HSE06 predicts that an O vacancy with extra N near the Ga-terminated GaAs(001)/Al<sub>2</sub>O<sub>3</sub> interface (0.1 Å into the amorphous Al2O3 from interface 1, the upper cation-terminated (001) face of GaAs against Al2O3) (remark: one site in one model; this method missed its lab check) has an isotropic N-14 hyperfine coupling of the atom with the most spin (charge state 0) of 30.2 MHz.